First-principles data

* amorphous fluorinated silicon oxide (SiOF) with 7 at.% fluorine (simulation cell Si36F8O68), reaction Si-O + H2O → Si-OH + H-O of one molecule with one Si-O bond, at one 1.62 Å bond picked as typical, with the attacked Si bonded to 4 O, and the leaving O to 2 Si at an angle of 150° to the bond: r²SCAN on r²SCAN+rVV10 geometries (remark: the same calculation in r2SCAN+rVV10 missed its lab check on reaction energies; the glass is a bond-switching model) net reaction energy E_rxn (reference: molecule in vacuum and empty glass matrix, negative values favorable) 0.49 eV
* methylated amorphous SiO2 (a model of SiOCH), with 2.8 Si-CH3 and 1.4 OH per nm², Si2H6 adsorbed, 1.45 nm² cell, gas at 10 Pa: transition-state theory on ωB97M-V//r²SCAN+rVV10 (remark: not checked against measurements; one patch of a glass that a learned potential made; the slab may have a lower form) log10(θ) at adsorption-desorption equilibrium for the intact molecule, 250 °C, reactions ignored -7.3
* gallium zinc oxide (amorphous, 2 Ga per 1 Zn), Ga atom (neighbours O at 1.86, 1.88, 1.95 and 2.02 Å; H at 1.74 Å; nearest metal Ga at 2.86 Å; 1.63 Å from the defect) at an O vacancy holding two H (charge +2; as one H on metal and a hydroxyl; the missing O was bonded to 3 Ga; nearest metals Ga at 1.6 Å, Ga at 2.0 Å, Ga at 2.7 Å, Ga at 3.4 Å and Ga at 3.4 Å): r²SCAN ΔSCF (remark: not checked against measurements; a learned potential made the glass; includes a lasting rearrangement of the glass; without the cell's charged background, about 0.2 eV higher per unit of positive charge) E_B(Ga 2p) − ⟨E_B(Ga 2p, defect-free film)⟩ 0.45 eV
* bare Ru(0001), surface Ru atom (bonded to 9 Ru, and to Cl of the adsorbate; level with the adsorbate-free surface's top heavy atom; one of 3 alike) beside intact adsorbed SiCl4, coverage 0.99 per nm²: r²SCAN+rVV10 (remark: at best metastable, as a reacted form is lower) shortest Ru-Ru bond distance 2.59 Å, maximum Ru–Ru bond length 2.76 Å, interatomic distance of the Ru-Cl bond (substrate to adsorbate) 2.65 Å
* amorphous In-Ga-Zn-O (In:Ga:Zn = 1:3:6), Zn atom (bonded to 4 O at 1.92 to 2.11 Å), defect-free, quenched sample 1: HSE06 on r²SCAN geometries (remark: such values missed their lab check; a learned potential made the glass) ⁶⁷Zn quadrupole coupling constant (C_Q) 23.0 MHz
* a-Al2O3 (7.2 OH/nm²), reaction Mo(MeCp)(CO)2(NO) → Mo(MeCp)(CO)(NO)* + CO (Mo(MeCp)(CO)2(NO) = dicarbonyl(methylcyclopentadienyl)(nitrosyl)molybdenum) at a full inhibitor layer of (dimethylamino)trimethylsilane (bound by SiMe3(NMe2) + H* → SiC3H9* + C2H7N; 2.7 per nm²), less one molecule per cell,, 1.11 nm² cell: r²SCAN+rVV10 (remark: not checked against measurements; one patch of a glass that a learned potential made; the slab has a lower form) ΔE_rxn (separated reactants → adsorbed products) -0.53 eV, energy of the separated products relative to the separated reactants -0.17 eV
* β-silicon nitride (P63/m), yttrium substitutional on silicon, charge +1, spin 1, about Cs symmetry, nucleus: Y with 7 N at 2.20 to 2.91 Å, part of the defect, 4.05 Å from the atom with the most spin: HSE06 (remark: the isotropic part lacks core polarization) smallest-magnitude principal value of the ⁸⁹Y hyperfine tensor 0.09 MHz, intermediate-magnitude principal value of the ⁸⁹Y hyperfine tensor 0.31 MHz, ⁸⁹Y HFC principal value (largest in magnitude) 0.34 MHz
* initially bare Pt(111), after adsorbing 3.7 H per nm², reaction H(g) → H(surface), 0.80 nm² cell: r²SCAN+rVV10 (remark: this method missed its lab check; r2SCAN+rVV10's magnetism here may be an artefact) average reaction energy from zero to this coverage -2.90 eV
* bare Pt(111) versus amorphous SiO2 with 4.1 OH per nm², initial uptake of Mo(C6H6)2 with no inhibitor, precursor at 10 Pa: transition-state theory on rev-vdW-DF2//r²SCAN+rVV10 (no better than guessing on published processes) (remark: this method missed its lab check on sticking probabilities; first steps on ideal surfaces, not a film's selectivity; one patch of a glass that a learned potential made; the limits are for a further step that takes 1 s or no time; the slab has a lower form; this approach missed its lab check on selectivity; uptake on Pt(111) may be too high; uptake on SiO2 may be too low) minimum log10 ratio of the uptake rate on Pt(111) to that on SiO2 at 150 °C 4.5, minimum log10 ratio of the uptake rate on Pt(111) to that on SiO2 at 250 °C 4.5, minimum log10 ratio of the uptake rate on Pt(111) to that on SiO2 at 350 °C 4.4, upper bound for the uptake rate on Pt(111) relative to that on SiO2, as log10, at 150 °C 7.9, upper bound for the uptake rate on Pt(111) relative to that on SiO2, as log10, at 250 °C 9.8, upper bound for the uptake rate on Pt(111) relative to that on SiO2, as log10, at 350 °C 11.1
* gas-phase dissociative ionization e⁻ + AlMe(NMe2)2 → Al(NMe2)2⁺ + CH3 + 2 e⁻: PBE0-D3(BJ)//ωB97X-D3(BJ) (remark: not checked against measurements) thermochemical reaction threshold ΔE(0 K) 9.83 eV
* amorphous In-Ga-Zn-O (In:Ga:Zn = 1:1:4), Ga atom (bonded to 4 O; 3.45 Å from the defect) at interstitial H (charge -1; as H on metal; nearest metals Ga at 1.6 Å, Zn at 2.6 Å, Zn at 2.9 Å, Zn at 3.0 Å and Zn at 3.0 Å): LAK on r²SCAN geometries (remark: such values missed their lab check; a learned potential made the glass; usually not the lowest form at this charge) ⁷¹Ga quadrupolar coupling constant C_Q -9.2 MHz
* neutral Ni atom interacting with a neutral Pd atom in vacuum, lowest electronic state found: scalar-relativistic r²SCAN highest occupied one-electron energy level at an internuclear separation of 0.3 Å -5.26 eV, highest occupied one-electron energy level at an internuclear separation of 0.35 Å -5.61 eV, highest occupied one-electron energy level at an internuclear separation of 0.4 Å -5.56 eV, highest occupied one-electron energy level at an internuclear separation of 0.45 Å -5.11 eV, highest occupied one-electron energy level at an internuclear separation of 0.5 Å -4.99 eV, highest occupied one-electron energy level at an internuclear separation of 0.6 Å -4.67 eV
* GaAs (F-43m), interstitial H at the Ga core of the 90° Shockley partial, Burgers vector 1/6⟨112⟩, line along ⟨110⟩, glide plane (111), core structure: glide set, with the double-period reconstruction, one defect per 16.0 Å of line: r²SCAN (remark: this method missed its lab check in Si; includes the potential of a charged line, which depends on the cell) segregation energy to the dislocation for charge state +1, sign chosen so that positive means attraction 1.54 eV
* freestanding (110)-oriented HfO2 thin film 8 cation layers thick, cut from the ferroelectric orthorhombic Pca2_1 phase, polar axis c, with 3 H2O taken up on each face per 36 Å² cell: one-shot HSE06 on r²SCAN+rVV10 orbitals and geometries (remark: not checked against measurements) energy with respect to the bulk monoclinic (P21/c) phase and isolated H2O at 0 K -4.9 meV per cation, polymorph energy of the bulk from which the slab was cut, measured from the monoclinic (P21/c) bulk 71.9 meV per cation
* Σ3 (111)[1-10] symmetric tilt grain boundary in rock-salt HfN: r²SCAN (remark: not checked against measurements) work of decohesion to relaxed, pristine free surfaces 5.23 J m⁻², bulk cleavage energy on the grain boundary planes 5.11 J m⁻²
* substitutional Hf on one Al site 2.8 Å below the Al-terminated RuAl(100) surface: RPBE on rescaled rev-vdW-DF2 geometries (remark: the same calculation in rev-vdW-DF2 missed its lab check on pure metals) ΔE_sub (Hf from Hf(s), Al to Al(s)) -0.26 eV, seg. energy (ref. like site at depth 5.8 Å, negative favors this site) 0.11 eV